Calculated properties

1. gas-phase reaction AlBr3 → AlBr2 + Br: a collision-limit estimate on CCSD(T)//PBE0-D3(BJ) with Lindemann falloff (remark: not checked against measurements) log₁₀ kub (s⁻¹), upper bound at T = 300 °C and p(N2) = 100 Pa -23.4
2. gas-phase reaction Sc(acac)3 → Sc(CH3C(O)CHCO)(acac)2 + CH3, acac: acetylacetonate: a collision-limit estimate on r2SCAN-D4//PBE0-D3(BJ) with Lindemann falloff (remark: not checked against measurements) log₁₀ kub (s⁻¹), upper bound at T = 300 °C and p(N2) = 100 Pa -12.6
3. the gas-phase reaction Ir(EtCp)(cod) → Ir(cod) + EtCp, cod: 1,5-cyclooctadiene: a collision-limit estimate on ωB97M(2)//PBE0-D3(BJ) with Lindemann falloff (remark: not checked against measurements; far from the other functionals) log₁₀ kub (s⁻¹), upper bound at T = 300 °C and p(N2) = 100 Pa -25.6
4. gas-phase reaction WO2F2 → WOF2 + O: a collision-limit estimate on ωB97M-V//PBE0-D3(BJ) with Lindemann falloff (remark: not checked against measurements; the products need a change of spin) log₁₀ kub (s⁻¹), upper bound at T = 300 °C and p(N2) = 100 Pa -42.8
5. gas-phase reaction CH4 → CH3 + H: a collision-limit estimate on CCSD(T)//PBE0-D3(BJ) with Lindemann falloff (remark: not checked against measurements) log₁₀ kub (s⁻¹), upper bound at T = 300 °C and p(N2) = 100 Pa -26.6
6. gas-phase reaction Al(C2H5)2(EtCp) → Al(C2H5)(EtCp) + C2H5: a collision-limit estimate on ωB97M-V//PBE0-D3(BJ) with Lindemann falloff (remark: not checked against measurements) log₁₀ kub (s⁻¹), upper bound at T = 300 °C and p(N2) = 100 Pa -7.9
7. gas-phase reaction cyclo[CH(CH3)CH2CH2CH2CH2] → cyclo[C(CH3)CH2CH2CH2CH2] + H: a collision-limit estimate on r2SCAN-D4//PBE0-D3(BJ) with Lindemann falloff (remark: not checked against measurements) log₁₀ kub (s⁻¹), upper bound at T = 300 °C and p(N2) = 100 Pa -15.7
8. gas-phase reaction Ni(iPr-dad)2 → Ni(iPr-dad) + iPr-dad, iPr-dad: 1,4-diisopropyl-1,4-diazabutadiene: a collision-limit estimate on r2SCAN-D4//PBE0-D3(BJ) with Lindemann falloff (remark: not checked against measurements; a ground state's spin is unsure; the products need a change of spin) log₁₀ kub (s⁻¹), upper bound at T = 300 °C and p(N2) = 100 Pa -4.4
9. gas-phase reaction PtCl2(CO)2 → PtCl(CO)2 + Cl: a collision-limit estimate on ωB97M-V//PBE0-D3(BJ) with Lindemann falloff (remark: not checked against measurements) log₁₀ kub (s⁻¹), upper bound at T = 300 °C and p(N2) = 100 Pa -11.7
10. the gas-phase reaction SiCl3N(C(CH3)(NCH(CH3)2))(CH(CH3)2) → SiCl3N(C(CH3)(NCHCH3))(CH(CH3)2) + CH3: a collision-limit estimate on ωB97M-V//PBE0-D3(BJ) with Lindemann falloff (remark: not checked against measurements) log₁₀ kub (s⁻¹), upper bound at T = 300 °C and p(N2) = 100 Pa -9.6
11. gas-phase reaction Al(CH3CH(CH2)CH3)2(MeCp) → Al(CH3CH(CH2)CH3)(CH3CHCH2)(MeCp) + CH3: a collision-limit estimate on ωB97M(2)//PBE0-D3(BJ) with Lindemann falloff (remark: not checked against measurements) log₁₀ kub (s⁻¹), upper bound at T = 300 °C and p(N2) = 100 Pa -12.1
12. gas-phase reaction CH3CH(CH3)CH(CH3)CH3 → 2 CH3CHCH3: a collision-limit estimate on r2SCAN-D4//PBE0-D3(BJ) with Lindemann falloff (remark: not checked against measurements) log₁₀ kub (s⁻¹), upper bound at T = 300 °C and p(N2) = 100 Pa -6.5
13. gas-phase reaction RuCp2 → Ru(cyclo[CCHCHCHCH])Cp + H: a collision-limit estimate on ωB97M(2)//PBE0-D3(BJ) with Lindemann falloff (remark: not checked against measurements) log₁₀ kub (s⁻¹), upper bound at T = 300 °C and p(N2) = 100 Pa -25.8
14. gas-phase reaction Rh(CH2CHCH2)(CO)2 → Rh(CO)2 + CH2CHCH2: a collision-limit estimate on r2SCAN-D4//PBE0-D3(BJ) with Lindemann falloff (remark: not checked against measurements) log₁₀ kub (s⁻¹), upper bound at T = 300 °C and p(N2) = 100 Pa -8.1
15. gas-phase reaction Ti(N(CH3)2)3Cp → Ti(N(CH3)2)3 + Cp: a collision-limit estimate on PBE0-D3(BJ) with Lindemann falloff (remark: not checked against measurements) log₁₀ kub (s⁻¹), upper bound at T = 300 °C and p(N2) = 100 Pa -8.6
16. gas-phase reaction C2H2 → CHC + H: a collision-limit estimate on CCSD(T)//PBE0-D3(BJ) with Lindemann falloff (remark: not checked against measurements) log₁₀ kub (s⁻¹), upper bound at T = 300 °C and p(N2) = 100 Pa -37.2